First-principles data

## MgO (Fm-3m), B on Mg's site next to Li on Mg's site, charge +1, spin 1/2, about Cs symmetry, nucleus: Li with 6 O at 1.99 to 2.26 Å and 1 B at 2.44 Å, part of the defect, 3.85 Å from the atom with the most spin
r2SCAN on HSE06 geometries results
remark: HSE06, which gave the structure, may spread the hole too far
⁷Li isotropic hyperfine coupling constant: -0.13 MHz
dipolar HFCC A_dip of ⁷Li (A∥ = A_iso + 2A_dip): 0.34 MHz
CQ(⁷Li): -0.08 MHz
atomic spin population (Voronoi partitioning): 0.000 electrons

## wurtzite ZnO (P63mc), Li on Zn's site next to a vacancy of Zn, charge -1, spin 1, about C1 symmetry, nucleus: Li with 4 O at 1.92 to 1.99 Å, part of the defect, 1.99 Å from the atom with the most spin
DD-PBE0 on HSE06 geometries results
⁷Li isotropic hyperfine coupling constant: -1.48 MHz
dipolar HFCC A_dip of ⁷Li (A∥ = A_iso + 2A_dip): 1.44 MHz
CQ(⁷Li): -0.14 MHz
atomic spin population (Voronoi partitioning): -0.002 electrons

## beta-Ga₂O₃, carbon-lithium pair (C_{O}–Liᵢ), charge 0, spin 1/2, on the O site with 4 Ga at a mean 2.01 Å, about C1 symmetry, nucleus: Li with 3 O at 1.78 to 1.89 Å, 1 C at 2.17 Å and 2 Ga at 2.27 to 2.33 Å, part of the defect, 2.17 Å from the atom with the most spin
HSE results
remark: this charge is never the stable one
⁷Li isotropic hyperfine coupling constant: -1.05 MHz
dipolar HFCC A_dip of ⁷Li (A∥ = A_iso + 2A_dip): 1.79 MHz
CQ(⁷Li): -0.26 MHz
EFG asymmetry parameter η: 0.10
atomic spin population (Voronoi partitioning): 0.004 electrons

## low quartz (SiO₂), nitrogen-lithium pair (N_{O}–Liᵢ), charge -1, spin 1/2, about C1 symmetry, nucleus: Li with 3 O at 1.85 to 2.10 Å, 1 N at 1.89 Å and 1 Si at 2.51 Å, part of the defect, 2.7 Å from the atom with the most spin
r2SCAN on HSE06 geometries results
remark: this charge is never the stable one
⁷Li isotropic hyperfine coupling constant: 1.94 MHz
dipolar HFCC A_dip of ⁷Li (A∥ = A_iso + 2A_dip): 0.83 MHz
CQ(⁷Li): 0.27 MHz
atomic spin population (Voronoi partitioning): 0.005 electrons

## wurtzite AlN (P63mc), Li on Al's site next to Mg on Al's site, charge 0, spin 3/2, about Cs symmetry, nucleus: Li with 4 N at 1.97 to 2.12 Å, part of the defect, 1.97 Å from the atom with the most spin
PBEsol on HSE06 geometries results
⁷Li isotropic hyperfine coupling constant: -4.63 MHz
dipolar HFCC A_dip of ⁷Li (A∥ = A_iso + 2A_dip): -0.98 MHz
CQ(⁷Li): 0.08 MHz
atomic spin population (Voronoi partitioning): 0.093 electrons

## hexagonal GaN, iron-lithium pair (Fe_{Ga}–Liᵢ), charge +1, spin 5/2, about Cs symmetry, nucleus: Li with 3 N at 1.93 to 1.94 Å and 6 Ga at 2.31 to 2.40 Å, part of the defect, 3.92 Å from the atom with the most spin
HSE results
⁷Li isotropic hyperfine coupling constant: 1.51 MHz
dipolar HFCC A_dip of ⁷Li (A∥ = A_iso + 2A_dip): 0.63 MHz
CQ(⁷Li): -0.19 MHz
atomic spin population (Voronoi partitioning): 0.012 electrons
s-orbital spin population in the atom's PAW sphere: 0.001 electrons
l = 1 component of the spin population in the atom's PAW sphere: 0.002 electrons

## monoclinic HfO₂, aluminum-lithium pair (Al_{Hf}–Liᵢ), charge +1, spin 1/2, about C1 symmetry, nucleus: Li with 5 O at 1.88 to 2.08 Å, 1 Al at 2.41 Å and 2 Hf at 2.76 to 2.84 Å, part of the defect, 1.92 Å from the atom with the most spin
PBEsol on HSE06 geometries results
⁷Li isotropic hyperfine coupling constant: -2.06 MHz
dipolar HFCC A_dip of ⁷Li (A∥ = A_iso + 2A_dip): 1.71 MHz
CQ(⁷Li): 0.17 MHz
atomic spin population (Voronoi partitioning): -0.003 electrons